Calculated properties

| compound | symmetry | case | functional | remark | result |
|---|---|---|---|---|---|
| bare (0001)-oriented cobalt surface | - | Cl atom (in Cl2Si; bonded to Si) of reacted Si2Cl6 (split into Cl3Si2 (on Co) and 3 × Cl (on Co)), coverage 1.19 per nm² | r²SCAN on r²SCAN+rVV10 geometries | other products may be lower | ground-state partial charge on Cl from Bader analysis -0.73 e; Bader charge on Cl in the core-hole state, including the charge of the hole -0.06 e; number of electrons gained by the adsorbate on core-hole formation from Bader analysis, which overestimates the charge transfer 0.89 |
| Mg and W co-doped wurtzite AlN (6.25% and 2.08% of cation sites, respectively) | - | stress-free, one quasi-random Al44Mg3WN48 cell | r²SCAN+rVV10 | - | density 3.463 g/cm^3; effective polar-mode frequency perpendicular to the c-axis 657 cm^-1; effective polar phonon frequency (∥ c) 591 cm^-1 |
| BCl3 on the (101) surface of α-cristobalite SiO2 carrying 4.9 F atoms per nm² | - | coverage 0.61 per nm², intact | rev-vdW-DF2//r²SCAN+rVV10 | not checked against measurements | electronic adsorption energy ΔE_ads, exothermic negative -0.28 eV |
| CHC adsorbed on the Rh(111) surface precovered with 4.0 × 10^14 N atoms/cm² | - | 1.01 nm² cell | rev-vdW-DF2 | - | minimum bond length from adsorbed-species carbon to surface rhodium 1.90 Å; r(C–C) within the adsorbate 1.34 Å; internal C-H bond length of the adsorbate 1.09 Å |
| baddeleyite-type hafnium oxide | - | Mo_{i}, net spin 2 μB at charge +4 and 1 μB at charge +3 | HISS | the spin is unsure; an unsure charge correction; the host also self-traps holes; such barriers missed their lab check, and real ones can be far lower | classical hole capture barrier at charge +3 from the configuration coordinate diagram 0.68 eV; Marcus barrier for hole capture in charge state +3 0.64 eV |
| SiH4 adsorbed on Si0.5Ge0.5(100)-(2×1), with one H on each dimer atom | - | coverage 0.82 per nm², intact | RPA+rSE@PBEsol//r²SCAN+rVV10 | not checked against measurements; one random arrangement of the alloy | electronic adsorption energy ΔE_ads, exothermic negative -0.22 eV |
| electron-attachment-induced fragmentation of vapor-phase Si(SiH3)Cl into Si(SiH3)⁻ and neutral Cl | - | - | B2GP-PLYP-D3(BJ)//ωB97X-D3(BJ) | not checked against measurements | thermochemical threshold E_th(0 K) 2.59 eV |
| HfN | Fm-3m | randomly placed W atoms on Hf sites, 2.9 per 100 lattice sites, or 6% of the Hf sites | LDA on PBEsol geometries | - | g(E_F), electronic density of states per atom at the Fermi level 0.29 states/(eV atom) |
| a-InGaZnO4 at a low density of 5.53 g/cm³ | - | O atom (neighbours Zn at 1.95 Å (which has 4 O), Zn at 1.95 Å (4 O), Zn at 2.02 Å (4 O), Zn at 2.04 Å (4 O); 3.45 Å from the defect) at an O vacancy (charge 0; the missing O was bonded to 1 In, 1 Ga and 1 Zn; nearest metals Zn at 1.4 Å, Ga at 1.7 Å, In at 1.9 Å, Zn at 2.8 Å and Zn at 3.4 Å), 1 eV broadening, energy scale calibrated to ZnO's measured peak | LAK with a full core hole on r²SCAN geometries | not checked against measurements; a learned potential made the glass | σ_peak (O K-edge absorption, 1st of 4 peaks) 1.06 Mb; σ_peak (O K-edge, 2nd of 4 peaks) 1.04 Mb; O K-edge absorption cross section at the 3rd of 4 peaks 0.60 Mb; O K-edge NEXAFS peak height (absolute cross section, 4th of 4 peaks) 0.46 Mb |
| amorphous SiO2 on an amorphous InGaZnO4 substrate (structural model 2) | - | O atom (bonded to 1 Si at 1.62 Å and 2 In at 2.25 to 2.32 Å; 4.1 Å from the defect's centre; 0.5 Å into the amorphous InGaZnO4 from the interface) at an O vacancy with added H (charge +1; 2.8 Å into the amorphous SiO2 from the interface) in a stack | r²SCAN ΔSCF on HSE06 geometries | atoms' shifts narrowly missed their lab check; one small model of the interface; atoms move off their sites | O 1s BE shift (reference: mean peak position inside the amorphous InGaZnO4, defect absent) 1.06 eV |
| one Cl atom on free-standing graphene with a six-atom hole (one ring) whose 6 rim atoms each carry one H | - | - | transition-state theory on HSE06-D3(BJ) on r²SCAN+rVV10 geometries | not checked against measurements; rough, by a factor of ten or more; no tunnelling | log10 of the rate constant in s⁻¹ for crossing the barrier through the sheet from the landing site at 25 °C -16.0; log10 of the rate constant in s⁻¹ for crossing the barrier through the sheet from the landing site at 400 °C -0.6 |
| amorphous In-Ga oxide (In:Ga = 1:1) | - | In atom (neighbours O at 2.08, 2.08, 2.09, 2.10 and 2.26 Å; nearest metal Ga at 3.29 Å; 6.06 Å from the defect) at an O vacancy holding one H (charge 0; as H on metal; the missing O was bonded to 2 In and 1 Ga; nearest metals Ga at 1.8 Å, In at 2.3 Å, In at 2.6 Å, In at 3.7 Å and In at 3.7 Å) | DFT-r2SCAN | not checked against measurements; a learned potential made the glass; it may ionize in a larger cell; this method's Ga and In couplings were 30 to 70% too small in two measured radicals; the isotropic part lacks core polarization; this form is never the stable one in HSE06 | A_iso(¹¹⁵In) 118 MHz; ¹¹⁵In hyperfine coupling tensor principal component (smallest in magnitude) 116 MHz; principal value of A(¹¹⁵In) with the second-largest magnitude 116 MHz; A_max(¹¹⁵In) (hyperfine principal value of largest magnitude) 121 MHz |
| one N atom replacing one O atom in amorphous In-Ga-Zn oxide (In:Ga:Zn atomic ratio 5:1:6) | - | at an O site originally bonded to Zn at 2.02 Å, In at 2.14 Å, Zn at 2.24 Å, In at 2.36 Å | DFT-r2SCAN | a learned potential made the glass; not checked against measurements, and a related check on crystals missed; the RPA puts such levels lower in energy; one site in one model | E_c − ε(+1/-1) 0.05 eV |
| vacant O site near the boundary between non-crystalline HfO2 and non-crystalline Al2O3 | - | 0.9 Å into the amorphous Al2O3 from interface 1, total charge 0, reaction: the O vacancy + H2 → 2 H on its cations | RPBE | one path at one site in one model; not checked against measurements | E_a (forward) 0.21 eV |
| NH2/NH-terminated β-Si3N4(0001) (6.0 NH2 nm⁻², 6.0 NH nm⁻²) | - | band of the bend of NH bonded to two Si (the higher in wavenumber of 2 such; one mode per cell) at the reacting site before the step N-H* + SiMe3Cl → N-SiMe2Cl* + CH4, 1.5 nm² cell | DFT-PBEsol | not checked against measurements | out-of-plane IR intensity per cell 8.2 km/mol |
| an isolated pair of neutral Ar and Cd atoms | - | lowest electronic state found, relative to the separate atoms | scalar-relativistic Hartree-Fock | not checked against measurements | interaction energy at a separation of 2.2 Å 2.517 eV; interaction energy at a separation of 2.4 Å 1.512 eV; interaction energy at a separation of 2.6 Å 0.937 eV; interaction energy at a separation of 2.8 Å 0.591 eV; interaction energy at a separation of 3 Å 0.375 eV; interaction energy at a separation of 3.25 Å 0.212 eV |